{"compound": "Ni2Pd9Zn", "space_group": "P4/mmm", "method": "r²SCAN", "mean Bader charge (Ni) [e]": 0.36, "mean Bader charge (Pd) [e]": -0.15, "mean Bader charge (Zn) [e]": 0.58}
{"compound": "CaPdAl₄", "space_group": "Cmcm", "method": "r²SCAN", "mean Bader charge (Ca) [e]": 1.31, "mean Bader charge (Pd) [e]": -3.52, "mean Bader charge (Al) [e]": 0.55}